Simulation summary

1. a-InGaZnO₄ (cooling rate 3 K/ps), O atom (bonded to 2 In and 1 Zn; 1.79 Å from the defect) at interstitial H (charge +1; as a hydroxyl; nearest metals Ga at 2.3 Å, Ga at 2.6 Å, In at 2.8 Å, In at 3.1 Å and In at 3.1 Å): r2SCAN (remark: such values missed their lab check; a learned potential made the glass) ¹⁷O quadrupolar coupling constant C_Q 2.79 MHz, electric field gradient asymmetry parameter 0.24